First-principles data

AlAuSe2 (I-42d, No. 122)
functional: r2SCAN+D3(BJ)-ATM
remark: without LO-TO splitting
top optical phonon: 355 cm-1

RuBaAs (P4/nmm, No. 129), biaxially strained by -1% in the (001) plane
functional: PET-OMat-S (machine-learned potential)
remark: without LO-TO splitting
top optical phonon: 260 cm-1

BiCrO3 (R-3c)
functional: PBEsol
remark: not the ground state; without LO-TO splitting
top optical phonon: 648 cm-1

Al3NP2 (P6_3mc, No. 186), at 2.5 GPa
functional: r²SCAN
remark: without LO-TO splitting
top optical phonon: 769 cm-1

PtFeF6 (R-3, No. 148)
functional: PBEsol
remark: without LO-TO splitting
top optical phonon: 521 cm-1

Pd4Mo (R-3m, No. 166)
functional: MEAM (force field)
remark: without LO-TO splitting
top optical phonon: 261 cm-1

VGe2 (I4/mmm), +3.6% shear strain between [001] and [110]
functional: r²SCAN
remark: without LO-TO splitting
top optical phonon: 253 cm-1

CuNi2Pt3 (P4/mmm, No. 123)
functional: PBEsol
remark: without LO-TO splitting
top optical phonon: 251 cm-1

CuIrSc2 (Fm-3m, No. 225)
functional: PBEsol
remark: without LO-TO splitting
top optical phonon: 268 cm-1

Cu3K3P2 (R-3m, No. 166), at 1 GPa
functional: PET-OMat-S+D3(BJ) (machine-learned potential)
remark: without LO-TO splitting
top optical phonon: 385 cm-1

Y3Ag4InS8 (C2/m)
functional: MACE-MPA-0 (machine-learned potential)
remark: without LO-TO splitting
top optical phonon: 347 cm-1

SrCs2F4 (I4/mmm, No. 139), +1% biaxial (001) strain at constant perpendicular cell length
functional: PBEsol+D3(BJ)
remark: without LO-TO splitting
top optical phonon: 407 cm-1